compound, space group, case, method, calculated direct band gap [eV]
H4IP, "P4/nmm, no. 129", "ultrathin sheet, number of layers: 2", vdW-DF-C09, 3.533